Computed values

formula  system  method  remark  number of free electrons per dopant
In2O3 (cubic, Ia-3) with 6.25% Zr occupancy of the In sublattice (1.9×10²¹ cm⁻³)  periodic supercell, dopant charge state q = 0, site next to 6 O, undoped r2SCAN cell parameters, site point group 2, SOC not included  HSE06 on r²SCAN geometries  not checked against measurements; another form is close in energy, and other methods may prefer it  1
Fd-3m Ge_(1−x)Bi_x with x = 0.781% (3.4×10²⁰ substitutional Bi atoms per cm³)  periodic neutral impurities, r2SCAN lattice of the undoped host, spin-orbit coupling neglected, conduction band minimum taken at the L point  r²SCAN  not checked against measurements  1